Ag₂BeGeSe₄ (space group I-4, #82); Boltzmann equation in the hybrid HSE06; κ_C/(κ_P + κ_C) at 300 K (phonon BTE, HSE06) 10.46 %; max-to-min anisotropy ratio of the phonon thermal conductivity at 300 K from HSE06 BTE calculations 1.32; phonon thermal conductivity κ_ph in the direction where it is lowest, from the Boltzmann equation with HSE06 at 300 K 0.93 W m⁻¹ K⁻¹; mean ratio of phonon linewidth to phonon frequency at 300 K from the Boltzmann equation with HSE06 force constants 4.10 %; HSE06-BTE ⟨κ_l⟩ at 300 K 1.13 W m⁻¹ K⁻¹; average lattice thermal conductivity at 300 K for a grain size of 20 nm (HSE06) 0.551 W m⁻¹ K⁻¹
Na2ReBr6 (space group P21/c); r2SCAN+rVV10; calculated band gap E_g 1.77 eV
AlSiTe (space group R-3m, #166); hybrid DFT (HSE06); calculated band gap E_g 1.49 eV
orthorhombic perovskite SrZrO₃ (space group Pnma, #62); hybrid DFT (HSE06); calculated direct band gap 5.37 eV; calculated fundamental gap including spin–orbit effects 5.34 eV
ZnTiN₂ (space group Pna2₁, #33); DFT (r2SCAN); low-frequency dielectric constant 14.7
ordered Zr₀.₇₅Ti₀.₂₅N (space group R-3m, #166); linear response in PBEsol; dimensionless e-ph coupling constant 0.69
D03 Fe₃Ge, double counting: fixed, bands: r2scan, kelvin: 600, wavelength: 5000; r2SCAN+DMFT at 600 K with a fixed double counting; paramagnetic gap from the DMFT optics calculation 0.0 eV; reflectivity at 5000 nm (DMFT) 79 %; α(5000 nm) from DMFT 21.6 per μm; DMFT optical conductivity integrated up to 0.5 eV, normalized to the band-structure value 107 %; DMFT solar absorptance of a flat surface 40.1 %; visible light transmittance of a 10 nm metal film (DMFT) 25 %
ScHf (space group Pmma), (111) surface; DFT (r2SCAN); work function Φ 3.56 eV
ordered Hg₀.₅Zn₀.₅Se₀.₅S₀.₅ (space group R3m, #160); AMSET without the carriers' screening of phonons (r2SCAN's bands fitted to HSE06's, with spin-orbit coupling); μ_p at 600 K from AMSET 11 cm²/Vs; peak thermoelectric power factor (PF) for holes calculated with AMSET at 600 K 14.5 μW/(cm K²); Seebeck coefficient calculated with AMSET at 600 K and a hole concentration of 10¹⁹ cm⁻³ 426 uV/K; p-type zT_max at 600 K for an assumed κ_lat 0.46; AMSET hole mobility along the second-best axis at 600 K 13 cm²/Vs; hole POP scattering rate at 600 K (undoped crystal) 206.1 per ps
ordered InSb₀.₅P₀.₅ (space group I-42d, #122); hybrid DFT (HSE06); calculated band gap E_g 0.70 eV
Sc3AlN2 (space group P63/mmc); DFT (r2SCAN); r2SCAN pairing gap variation over the Fermi surface, with spin-orbit correction if any 233 %; clean-limit London penetration depth 60.8 nm; clean-limit coherence length (r2SCAN, with any SOC correction) 433 nm; r2SCAN λ⟨ω²⟩ with spin-orbit correction where applied 396 meV²; logarithmic moment ω_log of the Eliashberg spectral function at the r2SCAN level, after any spin-orbit correction 19.1 meV
ThTc₂Al₁₀ (space group Cmcm, #63); r2SCAN, from the Fermi surface; mean plasma energy ħω_p 2.10 eV